* CaNi₉Zn₂ in P4/mbm, #127: r2SCAN meta-GGA net magnetic moment μ 0.42 μB per atom
* La₈AgGa₂ in C2/m, #12: r2SCAN meta-GGA bare Drude plasma energy 2.22 eV, lowest principal unscreened plasma frequency 1.84 eV, lowest plasmon energy ħω_pl 10.79 eV, plasmonic quality factor −ε_1/ε_2 at 633 nm 0.40, solar absorptivity of the opaque material 34 %, luminous transmittance of a 10 nm thick film 21 %
* BaCa₂Au in Cmcm, #63: r2SCAN meta-GGA ρλ product along the least favorable axis 25.4 ×10⁻¹⁶ Ω m², spin polarization of the current 7 %
* Sr3Pd8Bi in R3m: r2SCAN meta-GGA lightness in the CIE L*a*b* color space 77, CIELAB red-green coordinate a* 1, b* value 3, chroma in the CIE L*a*b* colour space 3
* RbNaPaS₃ in P2₁/m, #11: HSE06 hybrid DFT computed electronic band gap 1.90 eV
* CaYPdAu in Amm2: r2SCAN meta-GGA computed band gap with SOC 0.00 eV
* CsTlGeTe₅ in I4/mcm, #140: r2SCAN+rVV10 cell volume per atom 34.6 Å^3/atom
* Cu₄InSb in F4̄3m, #216: r2SCAN meta-GGA N(E_F) including spin-orbit coupling 0.33 per eV per atom
* FrKH₄ in P1, #1: r2SCAN shifted to the HSE06 gap principal refractive index at 589 nm (axis inclined 26° to c) 1.68, refractive index n at 40° from [100] (λ = 589 nm) 1.70, principal refractive index at 589 nm (54° from b) 1.74
* ZrRh₄Al₅ in P4/mmm, #123: r2SCAN meta-GGA ε_2 at 3 eV excluding the intraband (Drude) term 11, ε_2 at 5 eV excluding the intraband (Drude) term 6.6
* La₃Au₂Sn₄ in C2/m, #12: r2SCAN meta-GGA density of electronic states at ε_F 0.52 per eV per atom
* CrNi₆In in P4/mmm, #123: r2SCAN meta-GGA saturation magnetisation μ_0M_s 0.17 T, degree of spin polarisation at the Fermi energy 80 %
* LaHfNbO₆ in P3̄1c, #163: r2SCAN meta-GGA in-plane (ab) electron effective mass 5.1 m0, electron m* (∥ c) 7.6 m0
* VCrC₂ in R3̄m, #166: r2SCAN meta-GGA average QTAIM charge of V 1.65 e, average QTAIM charge of Cr 1.40 e, average QTAIM charge of C -1.52 e
* Ba₄Nb₄O₁₁ in P4/mmm, #123: r2SCAN meta-GGA average QTAIM charge of Ba 1.49 e, average QTAIM charge of Nb 2.20 e, average QTAIM charge of O -1.34 e
* K₃MnCrO₈ in R3m, #160: r2SCAN meta-GGA bandgap pressure coefficient α_P -19.7 meV/GPa, computed dE_g/d ln V 0.61 eV, computed logarithmic volume derivative of the minimum direct bandgap 0.56 eV, bulk modulus under hydrostatic loading 30.8 GPa
* TiRhSi in Pnma: r2SCAN meta-GGA principal component of the electric field gradient at the silicon site 1.06 ×10²¹ V/m², EFG asymmetry (Si) 0.13
* Ca₂CdCl₆ in C2/m, #12: r2SCAN+rVV10 E_hull 31 meV per atom, cohesive energy per atom 3.83 eV per atom, mass density 2.81 g/cm3
* Li₄MgGe₂S₇ in Cc, #9: r2SCAN meta-GGA enthalpy of formation -1.13 eV per atom
* CsRbNiCl₄ in P2₁/m, #11: r2SCAN+U+rVV10 magnitude of the Rb quadrupole coupling constant 8.77 MHz, highest NQR transition frequency for Rb 5.01 MHz, principal component of the electric field gradient at the nickel site 4.40 ×10²¹ V/m², EFG asymmetry (Ni) 0.72, magnitude of the Ni quadrupole coupling constant 17.2 MHz, highest NQR transition frequency for Ni 9.33 MHz
* ZrCoZn₅ in P4/mmm, #123: r2SCAN meta-GGA 11 component of the elastic stiffness tensor in Voigt notation 174 GPa, 12 component of the elastic stiffness tensor in Voigt notation 36.1 GPa, 13 component of the elastic stiffness tensor in Voigt notation 90.0 GPa, 33 component of the elastic stiffness tensor in Voigt notation 145 GPa, 44 component of the elastic stiffness tensor in Voigt notation 77.2 GPa, 66 component of the elastic stiffness tensor in Voigt notation 38.9 GPa
* Sr₂CaZnN in P4/mmm, #123: r2SCAN+rVV10 ε_2 at 0.5 eV excluding the intraband (Drude) term 11, ε_2 at 0.75 eV excluding the intraband (Drude) term 18, ε_2 at 1 eV excluding the intraband (Drude) term 14, ε_2 at 1.25 eV excluding the intraband (Drude) term 12, ε_2 at 1.5 eV excluding the intraband (Drude) term 6.1, ε_2 at 2 eV excluding the intraband (Drude) term 3.5
* Cs₃Tm₂BiTe₆ in C2/m, #12: r2SCAN+rVV10 hole effective mass along the b axis 0.97 m0, hole mass 3° off the a-axis 1.1 m0, hole effective mass at 3° from the normal to the ab plane 6.5 m0
* Sr₅GeSb₂ in Pnma, #62: r2SCAN+rVV10 11 component of the elastic stiffness tensor in Voigt notation 43.3 GPa, 12 component of the elastic stiffness tensor in Voigt notation 21.7 GPa, 13 component of the elastic stiffness tensor in Voigt notation 10.7 GPa, 22 component of the elastic stiffness tensor in Voigt notation 70.1 GPa, 23 component of the elastic stiffness tensor in Voigt notation 26.1 GPa, 33 component of the elastic stiffness tensor in Voigt notation 54.7 GPa
* Pt₇Ga in Fm3̄m, #225: r2SCAN meta-GGA computed band gap with SOC 0.00 eV
* Au₂ZnAl in Cm, #8: r2SCAN meta-GGA average Bader volume of Au 22.5 Å³, average Bader volume of Zn 11.9 Å³, average Bader volume of Al 7.3 Å³
* SrMg6In4 in P-6m2: r2SCAN meta-GGA average QTAIM charge of Sr 1.37 e, average QTAIM charge of Mg 1.37 e, average QTAIM charge of In -2.40 e
* Sc₃Rh₂Al in P4/mmm, #123: r2SCAN meta-GGA width of the energy range where the principal components of Re ε differ in sign 0.00 eV, ⟨ε_2^inter⟩ (800–2500 nm) 28
* Sc₂ZrPd₄Ge₄ in Immm, #71: r2SCAN meta-GGA ε_2 at 3 eV excluding the intraband (Drude) term 15, ε_2 at 5 eV excluding the intraband (Drude) term 7.9
* Sr₃Ga₅ in Cmcm, #63: r2SCAN meta-GGA Sr 4d partial density of states at the Fermi level per eV per Sr atom 0.24, Ga 4s partial density of states at the Fermi level per eV per Ga atom 0.022, Ga 4p partial density of states at the Fermi level per eV per Ga atom 0.24
* CsCuRhCl6 in C2: r2SCAN+rVV10 electron m* at 7° relative to [101] 11 m0, electron effective mass along b 15 m0
* NaTlAg2Te2 in P-3m1: r2SCAN+rVV10 shortest Ag–Te bond length 2.75 Å, shortest Na–Te bond length 3.35 Å, shortest Tl–Ag bond length 3.55 Å